Calculated properties

When SiCl4* → SiCl3* + Cl*, Ni/Si-terminated NiSi(111), 1.3 iPr-amd nm⁻² precoverage (1.54 nm² cell, iPr-amd: N,N'-diisopropylacetamidinate) is calculated with harmonic transition-state theory on optB88-vdW//rev-vdW-DF2 (remark: the same calculation in rev-vdW-DF2 missed its lab check on clean surfaces' barriers; DFT didn't follow the whole path; may be too fast, as any rise to the separated fragments isn't counted), the log10 of the forward rate constant in s⁻¹ at 200 °C is 6.8, the log10 of the forward rate constant in s⁻¹ at 300 °C is 7.7, the log10 of the forward rate constant in s⁻¹ at 400 °C is 8.3 and the log₁₀ of the reaction probability per gas-surface collision at 300 °C, without blocking by the layer is -2.7.
We ran DD-PBE0 on HSE06 geometries on Os at the Al position in wurtzite aluminium nitride (charge +2, spin 1/2, about Cs symmetry, nucleus: Os with 4 N at 1.87 to 2.01 Å, part of the defect and with the most spin) (remark: transition-metal guests' couplings missed their lab check; much of the isotropic part may be the PAW potential's error; the PAW potential made test molecules' isotropic parts too large; the orbital term is left out, and may be large; the isotropic part lacks core polarization) and found that its isotropic part of the ¹⁸⁹Os hyperfine tensor is -263 MHz.
We ran RPBE//r2SCAN+rVV10 on the reaction Ga(Me2amd)2* + F* + H(Me2amd)(g) → Ga(Me2amd)3* + HF(g) (Me2amd = N,N'-dimethylacetamidinate) at a top Ga atom (originally bonded to 5 F) on GaF3(01-12) at its fivefold site (surface unit cell of 2.01 nm²) (remark: not checked against measurements; a state may be metastable) and found that its ligand-uptake reaction energy is 1.69 eV.
When non-polar orthorhombic (Pbcn) HfO2 with Al on 3.12% of the cation sites and H on 1.56% of the anion sites (stress-free, one quasi-random Hf31AlO63H cell) is calculated with HSE06 on r2SCAN+rVV10 geometries (remark: not checked against measurements), the highest occupied energy level vs. that of the polar Pca2_1 polymorph, aligned on the anions is -0.18 eV and the conduction-band-minimum shift from the polar Pca21 phase's value, anion-aligned is 0.18 eV.
When tetragonal (P42/nmc) ZrO2 with Zn on 3.12% of the cation sites and compensating vacancies on 1.56% of the O sites (clamped to the polar phase's (111) plane at +2% biaxial strain, in its own lowest orientation, one quasi-random Zr31ZnO63 cell) is calculated with r²SCAN (remark: the same calculation in r2SCAN+rVV10 missed its lab check; the tetragonal cell is distorted, and is tetragonal only on average), the energy relative to the polar orthorhombic Pca2_1 film is 0.6 meV per formula unit.
We ran r2SCAN+rVV10 on rev-vdW-DF2 geometries on an ordered monolayer of the carboxylic acid C11H5F17O2 (R-COOH → RCOO* + H*, R = 1H,1H,2H,2H-perfluorodecyl, H* on a surface anion) on bare (1-102) surface of α-Al2O3 (remark: this kind of calculation missed its lab check) and found that its grafting density giving the lowest per-molecule energy (of 2.05, 2.74 and 3.08) is 2.05 molecules/nm².
We ran r2SCAN+rVV10 on the reaction Ba* + 2 F* + Si(CH3)3(OCH3)(g) → Ba vacancy + BaF(OCH3)(g) + SiF(CH3)3(g) at a top Ba atom (originally bonded to 7 F) on BaF2(111) (1.48 nm² cell) (remark: this method missed its lab check on which materials etch) and found that its overall reaction energy, normalized per atom removed is 6.20 eV.
We ran optB88-vdW//rev-vdW-DF2 on the reaction CH3OH* → CH3* + OH* on Ru(0001) precovered with 1.9 (MeCp) per nm² (1.59 nm² cell) (remark: the same calculation in rev-vdW-DF2 missed its lab check on clean surfaces' barriers) and found that its activation energy (E_a) relative to the adsorbed reactant state is 1.41 eV, its E_a,rev (from separately adsorbed products) is 2.28 eV and its apparent activation energy relative to the gas-phase reactant is 0.77 eV.